[LAK on r²SCAN geometries] amorphous InGaZnO4, Zn atom (bonded to 4 O; 3.97 Å from the defect) at an O vacancy holding one H (charge +1; as H on metal; the missing O was bonded to 2 In, 1 Ga and 1 Zn; nearest metals In at 2.0 Å, Zn at 2.1 Å, Ga at 2.2 Å, In at 2.8 Å and Zn at 3.2 Å) (remark: such values missed their lab check; a learned potential made the glass; the sign means little, as η is near 1): quadrupole coupling C_Q of ⁶⁷Zn = -18.4 MHz
[optB88-vdW//rev-vdW-DF2] C2H6 on the γ-TiAl(110) surface terminated by Al (remark: the same calculation in rev-vdW-DF2 missed its lab check): adsorption energy (negative if bound) = -0.24 eV, formation energy (against CH4(g) and H2(g)) = 0.48 eV